First-principles data

Calculations on substitutional N on the Se site (N<sub>Se</sub>) in cubic ZnSe with DD-RSH-CAM yield a distance between N and its nearest neighbor Zn in the 0 charge state of 1.97 Å and a N off-site displacement, q = 0 of 0.47 Å.